DFT results

r²SCAN+rVV10 run on ferroelectric o-phase (Pca21) HfO2 (111) layer between two grounded W-terminated WN (0001) contacts, 6 cation planes thick, NiAs-type WN strained to fit the film, abrupt single-domain model, polarization counted from cubic fluorite, at the interface that the polarization points toward (remark: not checked against measurements; the electrode is strained by up to 5.0%) finished: number of contacts per unit area between film O and electrode W atoms = 11.1 per nm², minimum O(film)–W(electrode) interatomic distance d_min = 2.04 Å, avg. contact length, film O to electrode W = 2.18 Å, number of contacts per unit area between film Hf and electrode W atoms = 33.4 per nm², minimum Hf(film)–W(electrode) interatomic distance d_min = 2.89 Å, avg. contact length, film Hf to electrode W = 3.36 Å
r²SCAN+rVV10 run on W/o-HfO2/W stack in short circuit ((001)-oriented Pca2_1 film, (110)-oriented metal), 8 cation planes thick, bcc W strained to fit the film, abrupt single-domain model, polarization counted from cubic fluorite, at the interface that the polarization points toward (remark: not checked against measurements) finished: number of contacts per unit area between film O and electrode W atoms = 8.9 per nm², minimum O(film)–W(electrode) interatomic distance d_min = 2.02 Å, avg. contact length, film O to electrode W = 2.10 Å, number of contacts per unit area between film Hf and electrode W atoms = 30.6 per nm², minimum Hf(film)–W(electrode) interatomic distance d_min = 2.82 Å, avg. contact length, film Hf to electrode W = 3.27 Å
r²SCAN+rVV10 run on a shorted capacitor of polar (Pca21) Hf0.5Zr0.5O2 (001) between W(110) electrodes, 6 cation planes thick, ordered alloy, bcc W strained to fit the film, abrupt single-domain model, polarization counted from cubic fluorite, at the interface that the polarization points toward (remark: not checked against measurements) finished: number of contacts per unit area between film O and electrode W atoms = 8.8 per nm², minimum O(film)–W(electrode) interatomic distance d_min = 2.02 Å, avg. contact length, film O to electrode W = 2.09 Å, number of contacts per unit area between film Zr and electrode W atoms = 15.1 per nm², minimum Zr(film)–W(electrode) interatomic distance d_min = 2.81 Å, avg. contact length, film Zr to electrode W = 3.25 Å
r²SCAN+rVV10 run on shorted capacitor of polar (Pca21) Hf0.5Zr0.5O2 (001) on W(110) and under Mo(110), 8 cation planes thick, ordered alloy, bcc W and bcc Mo strained to fit the film, abrupt single-domain model, polarization counted from cubic fluorite, polarized away from the top interface, at the interface that the polarization points toward (remark: not checked against measurements) finished: number of contacts per unit area between film O and electrode W atoms = 8.8 per nm², minimum O(film)–W(electrode) interatomic distance d_min = 2.03 Å, avg. contact length, film O to electrode W = 2.09 Å, number of contacts per unit area between film Zr and electrode W atoms = 15.1 per nm², minimum Zr(film)–W(electrode) interatomic distance d_min = 2.82 Å, avg. contact length, film Zr to electrode W = 3.26 Å
r²SCAN+rVV10 run on tetragonal P42/nmc ZrO2 (100) film sandwiched between W(110) electrodes under short-circuit conditions, 8 cation planes thick, clamped to the polar phase's lattice, pseudocubic indices, fourfold axis in the plane along the polar phase's long axis, bcc W strained to fit the film, abrupt single-domain model, at the wider of its two interfaces (remark: not checked against measurements) finished: number of contacts per unit area between film O and electrode W atoms = 16.3 per nm², minimum O(film)–W(electrode) interatomic distance d_min = 2.07 Å, avg. contact length, film O to electrode W = 2.16 Å, number of contacts per unit area between film Zr and electrode W atoms = 30.0 per nm², minimum Zr(film)–W(electrode) interatomic distance d_min = 2.89 Å, avg. contact length, film Zr to electrode W = 3.37 Å
r²SCAN+rVV10 run on ferroelectric o-phase (Pca21) Hf0.5Zr0.5O2 (001) layer between two grounded N-terminated WN (0001) contacts, 8 cation planes thick, ordered alloy, NiAs-type WN strained to fit the film, abrupt single-domain model, polarization counted from cubic fluorite, at the interface that the polarization points away from (remark: not checked against measurements; the electrode is strained by up to 7.2%; the relaxation didn't fully converge; an electrode reconstructed) finished: number of contacts per unit area between film O and electrode W atoms = 7.6 per nm², minimum O(film)–W(electrode) interatomic distance d_min = 2.00 Å, avg. contact length, film O to electrode W = 2.02 Å, number of contacts per unit area between film Zr and electrode W atoms = 3.8 per nm², minimum Zr(film)–W(electrode) interatomic distance d_min = 3.20 Å, avg. contact length, film Zr to electrode W = 3.20 Å